Calculations on Fe at infinite dilution in Zr₂Ga₃ (No. 43) with r2SCAN meta-GGA (remark: it replaces Ga; with a chemical potential of -0.53 eV for the replaced atom) yield an enthalpy of dissolution of the solute from its elemental form of 0.56 eV.
With DD-RSH-CAM, we obtain for the N_{S} defect in BaAu₂SnS₄ (No. 20) (8c site (0.22, 0.32, 0.01)) (remark: further charges may be stable) a transition level ε(0/-1) measured from the VBM of 0.58 eV and a transition level ε(0/-1) measured down from the CBM of 1.24 eV.